First-principles data

amorphous In-Ga-O with In:Ga = 1:1, In atom (bonded to 6 O; to 5 O without the defect; 2.74 Å from the defect) at interstitial H (charge +1; as a hydroxyl; nearest metals In at 2.5 Å, Ga at 2.7 Å, In at 2.7 Å, In at 2.8 Å and Ga at 2.9 Å) / HSE06 on r2SCAN geometries (remark: such values missed their lab check, which had only other elements; a learned potential made the glass) / quadrupole coupling C_Q of ¹¹⁵In: -394 MHz
zinc blende GeSi [F-43m], Fe(i) center, ordered configuration, +1 charge state, 3 unpaired spins, carrier scattering excluded, defect density 1e20 cm⁻³ / r2SCAN + T-matrix and Boltzmann transport (remark: this method missed its lab check on dopants that give free carriers; leaves out scattering by the defect's spin or reorientation; rough, as its electronic state depends on the k-points; the real, disordered material conducts heat much less well) / lattice thermal conductivity at 300 K (with only the defect's force-constant change, as if it had no mass): 77.0 W/(m K)